Computed values

Calculations on monoclinic CaRuO$_{4}$ (#13) with Boltzmann equation in r2SCAN yield a wave-like tunneling fraction of the lattice thermal conductivity at 300 K from the Boltzmann transport equation with r2SCAN of 8.27 % and a mean phonon Γ/ω at 300 K (r2SCAN BTE) of 2.45 %.
Calculations on rhombohedral ordered Zr$_{0.75}$Ti$_{0.25}$N (#166) with isotropic Eliashberg theory in r2SCAN yield a r2SCAN-based isotropic Migdal–Eliashberg critical temperature corrected for spin-orbit interaction where applicable of 13.1 K.